{"compound": "Ti₄CuBi₂", "space_group": "I4/mcm", "system": "(101) surface plane, 10.9 Å film", "method": "DFT (r2SCAN)", "N(E) within ~0.2 eV of EF [states/eV per atom]": 1.195}
{"compound": "Co₂PdNi", "space_group": "P6̄m2", "method": "DFT (PBEsol)", "N(E) within ~0.2 eV of EF [states/eV per atom]": 1.012, "⟨vF⟩ [10⁵ m/s]": 3.181, "spin polarisation of the electronic states near the Fermi level [%]": -67.32, "modulus of rigidity (Hill average) [GPa]": 101.7, "Hill-averaged Young's modulus [GPa]": 264.7, "elastic stiffness constant C11 [GPa]": 375.8}
{"compound": "Y3Pt2Ni", "space_group": "P4/mmm", "method": "r2SCAN+rVV10", "N(E) within ~0.2 eV of EF [states/eV per atom]": 0.531}
{"compound": "Hf2ZnSi", "system": "(010) film, about 9 Å thick (on the ordered crystal's own axes), with Ga for the outermost Zn", "method": "DFT (PBEsol)", "N(E) within ~0.2 eV of EF [states/eV per atom]": 0.693}
{"compound": "HfZrNbS₆", "space_group": "P312", "system": "sheet, 1 layer", "method": "vdW-DF3-opt2", "N(E) within ~0.2 eV of EF [states/eV per atom]": 0.524}
{"compound": "Tm", "system": "(001) film, about 8 Å thick, with Y for the outermost Tm", "method": "DFT (r2SCAN)", "remark": "doubtful", "N(E) within ~0.2 eV of EF [states/eV per atom]": 2.439, "spin polarisation of the electronic states near the Fermi level [%]": 83.61}
{"compound": "IrCo₂Al", "system": "(110) film, about 7 Å thick", "method": "hybrid DFT (HSE06)", "N(E) within ~0.2 eV of EF [states/eV per atom]": 0.293, "spin polarisation of the electronic states near the Fermi level [%]": 6.05, "largest local magnetic moment (spin contribution) [μB]": 1.845}
{"compound": "Hf₄ZrC₂N₃", "space_group": "I4mm", "system": "(110) surface plane, 9.1 Å film", "method": "hybrid DFT (HSE06)", "N(E) within ~0.2 eV of EF [states/eV per atom]": 0.163}